Computed values

monoclinic TiPbK₂Te₄ (P2/m, no. 10) was studied in rev-vdW-DF2 (remark: doubtful: it includes the strain energy of another functional's geometry), where its enthalpy of formation equals -0.75 eV/atom.
Within TM, Ca2Pd (I4/mmm) is found to have an enthalpy of formation of -0.36 eV/atom.
TiSi3C4 (Pmm2) was studied in r²SCAN+D3(BJ)-ATM, where its enthalpy of formation equals -0.27 eV/atom.
Within DFT-PBEsol, monoclinic ZnHgMgS₃ (Cm, no. 8) is found to have an enthalpy of formation of -0.81 eV/atom.
trigonal AlGa₂N₂P (P3m1, no. 156) was studied in MS-PBEl, where its enthalpy of formation equals -0.43 eV/atom.
tetragonal Sn₂CdBeSb₄ (I-4, no. 82) was studied in DFT-PBEsol, where its enthalpy of formation equals 0.03 eV/atom.
Within DFT-HSE06, tetragonal Ca₂Sr₂P₂S (I4/mmm, no. 139) is found to have an enthalpy of formation of -1.31 eV/atom.
CaPtCu4 (P-6m2) was studied in DFT (LDA) (remark: doubtful: it includes the strain energy of another functional's geometry), where its enthalpy of formation equals -0.28 eV/atom.
tetragonal Zn₂GeSiAs₄ (I-4, no. 82) was studied in PBEsol+D3(BJ) (remark: doubtful: it includes the strain energy of another functional's geometry), where its enthalpy of formation equals -0.09 eV/atom.
trigonal Ag₂SrSe₂ (P-3m1, no. 164) was studied in optB88-vdW, where its enthalpy of formation equals -0.96 eV/atom.
trigonal NbSi₂C₃ (P3m1, no. 156) was studied in DFT-HSE06 (remark: doubtful: it includes the strain energy of another functional's geometry), where its enthalpy of formation equals 0.00 eV/atom.
KNaTl2Si2 (P4mm) was studied in DFT (LDA), where its enthalpy of formation equals 0.13 eV/atom.
Within DFT (LDA), trigonal Ti₂Ta₄C₃ (P31m, no. 157) (remark: doubtful: it includes the strain energy of another functional's geometry) is found to have an enthalpy of formation of -0.67 eV/atom.
tetragonal Au₂RaI₆ (I4/mmm, no. 139) was studied in SCAN+rVV10, where its enthalpy of formation equals -0.89 eV/atom.
Within PET-OMAD-S (machine-learned potential), AuSbSe2 (R-3m) is found to have an enthalpy of formation of -0.01 eV/atom.
Within DFT-r2SCAN, trigonal GaBiTeO₆ (P312, no. 149) is found to have an enthalpy of formation of -1.49 eV/atom.